{"compound": "amorphous InGaZnO4 generated with a cooling rate of 3 K/ps", "system": "O atom (bonded to 2 In, 1 Ga and 1 Zn; 3.77 Å from the defect) at an O vacancy (charge +2; the missing O was bonded to 3 In; nearest metals In at 2.2 Å, In at 2.3 Å, In at 2.4 Å, Zn at 2.8 Å and Ga at 3.4 Å)", "method": "LAK on r2SCAN geometries", "remark": "such values missed their lab check; a learned potential made the glass; includes a lasting rearrangement of the glass", "quadrupole coupling C_Q of ¹⁷O [MHz]": -2.62}